Computed values

r2SCAN ΔSCF on r2SCAN+rVV10 geometries gives a surface Rh atom (bonded to 9 Rh, and to Cl and Al of the adsorbate; 0.1 Å above the adsorbate-free surface's top heavy atom) beside the adsorbed product of the step AlCl3 → AlCl2* + Cl* on bare (111)-oriented rhodium surface (coverage 1.01 × 10¹⁴ cm⁻²) (remark: its lab check passed, but had no case like this; the product may have lower forms) a core-level Rh 3d5/2 binding energy (from the Fermi level, calibrated to one measured line) of 307.02 eV, a core-level Rh 3d5/2 binding-energy shift (relative to the substrate's own line) of -0.20 eV, an initial-state part of the Rh 3d5/2 shift (relative to the substrate's own line) of -0.29 eV and a final-state (screening) part of the Rh 3d5/2 shift (relative to the substrate's own line) of 0.09 eV.